First-principles data

formula  space group  system  experimental value  method  remark  result
RbCoO2  Pbca  -  -  r2SCAN+U  -  calculated minimum direct band gap 1.74 eV
Rb4Mn3F11  Cmmm  -  -  r2SCAN+U  -  net spin moment 0.00 Bohr magnetons per atom
SrPdB2O5  P1  -  -  DFT (r2SCAN)  -  modulus of rigidity 27 GPa; Young modulus 69 GPa
Ba3Y4O9  R32  -  -  DFT (r2SCAN)  -  formation enthalpy -3.46 eV per atom
BaPaUO6  P212121  -  -  r2SCAN+U  -  density 7.56 g/cm3; decomposition energy (negative if stable) 18 meV atom⁻¹
K2NiPdF6  Fm-3m  -  -  DFT (r2SCAN)  -  density 4.21 g/cm3; decomposition energy (negative if stable) 6 meV atom⁻¹; cohesive energy of the solid 3.95 eV per atom
Ti8H7  Fm-3m  -  -  DFT (r2SCAN)  -  formation enthalpy -0.33 eV per atom
Co3Ni3N2  P321  -  -  DFT-PBEsol  the magnetic order is undecided  net spin moment 0.00 Bohr magnetons per atom
Mg3SiSe4Br2  Pnma  -  -  DFT (r2SCAN)  -  density 3.94 g/cm3; decomposition energy (negative if stable) 9 meV atom⁻¹; cohesive energy of the solid 3.52 eV per atom
K2Se3  Pnma  -  -  DD-r2SCANH with spin-orbit coupling  -  DD-r²SCANH direct–fundamental gap difference Eg,dir − Eg 0.03 eV
K3Mg2PbBi3  P2/c  -  -  r2SCAN+rVV10  -  modulus of rigidity 7 GPa; Young modulus 19 GPa
P5N5Br10  P1  -  -  r2SCAN+rVV10  -  formation enthalpy -0.40 eV per atom
alpha-V2O5  Pmmn  -  formation enthalpy = -373 kcal/mol (298 K)  r2SCAN+rVV10  -  formation enthalpy -2.49 eV per atom
SrMnFeO4  Cc  -  -  DFT (r2SCAN)  -  net spin moment 0.14 Bohr magnetons per atom
Cs3Fe3O4(SeO4)2  C2  -  -  DFT-PBE  -  calculated bandgap energy 0.93 eV
BaSr2Zn3Sn3  P-6m2  -  -  DFT (r2SCAN)  -  density 5.39 g/cm3; decomposition energy (negative if stable) 29 meV atom⁻¹; cohesive energy of the solid 2.80 eV per atom; density of states at the Fermi level 0.39 per eV per atom
Zr3Rh2IrBi3  Imm2  -  -  r2SCAN with spin-orbit coupling  -  ΔE_valley (VBM, r2SCAN) 0.000 meV
Eu3BiN  Pm-3m  -  -  r2SCAN+rVV10  -  density 8.90 g/cm3; decomposition energy (negative if stable) 17 meV atom⁻¹; cohesive energy of the solid 4.12 eV per atom; density of states at the Fermi level 0.60 per eV per atom
NaCrS2  Fd-3m  -  NaCrS2 (caswellsilverite, R-3m): density = 3.3 g/cm³ (calculated from cell, X-ray)  DFT (r2SCAN)  -  density 3.29 g/cm3; decomposition energy (negative if stable) 30 meV atom⁻¹; cohesive energy of the solid 3.86 eV per atom
NaTi2O4  Fd-3m  double counting: fixed, kelvin: 600  -  PBEsol+DMFT at 600 K with a fixed double counting, paramagnetic  -  paramagnetic DMFT band gap 0.0 eV; DMFT mass enhancement 1.4; DMFT Sommerfeld coefficient per mole of formula units 12.8 mJ/(mol K²); largest dynamically screened local magnetic moment along a single axis in the paramagnetic phase (DMFT) 0.2 μB; highest DMFT-calculated instantaneous local moment along the quantization axis 1.28 μB
LaSmAsTe  P21/m  -  -  DFT-PBE  -  volume 30.2 Å3/atom
Li3Tl2  R-3m  -  -  DFT (r2SCAN)  -  volume 19.6 Å3/atom
VMnB  P-62m  -  -  DFT (r2SCAN)  -  calculated bandgap energy 0.00 eV
MnBeB  Cmcm  -  -  DFT (r2SCAN)  -  calculated bandgap energy 0.00 eV
CoPt2O6  P42/mnm  -  -  r2SCAN+U  -  net spin moment 0.55 Bohr magnetons per atom
NiCr2GeO6  R3  -  -  r2SCAN+U  -  formation enthalpy -2.01 eV per atom
Cs2SiH2Br4  P42/mnm  -  -  r2SCAN+rVV10  -  formation enthalpy -1.13 eV per atom
NbOF3  Cmcm  -  -  DFT (r2SCAN)  -  net spin moment 0.00 Bohr magnetons per atom
Cs4MnS4  P2/m  -  -  DFT (r2SCAN)  -  max. atomic moment 4.08 μB; spontaneous magnetization 0.00 T; energetic preference for ferromagnetism over the lowest-lying alternative ordering -182 meV per magnetic atom
Ba2CuO2Cl2  I4/mmm  -  -  DFT (r2SCAN)  -  volume 20.0 Å3/atom
Cs2SnI4Br2  Imm2  -  -  r2SCAN+rVV10  -  formation enthalpy -1.20 eV per atom
K3OsNb2O9  P-3m1  -  -  DFT (r2SCAN)  -  formation enthalpy -2.34 eV per atom